Q: What does HSE06 give for triclinic Ti2TaMoC3 [P-1] (80% unlike-species pairs, P-1 ordering)?
A: The mean density of states in a window of roughly ±0.4 eV centred on EF is 0.334 states/eV per atom.

Task: estimate the r2SCAN+D3(BJ) result for trigonal Ga6TeSe2S3 [P3m1].
Answer: harmonic average of the effective mass of holes over crystal directions 0.268 mₑ

Task: estimate the MS-B86bl result for Sc4LiAg3 [P4/mmm].
Answer: mean atomic volume 20.5 Å3/atom

Q: What does optB88-vdW give for Ta5RuGe2 [P-4m2] (on the lattice of V5RuGe2)?
A: The computed band gap Eg is 0.00 eV.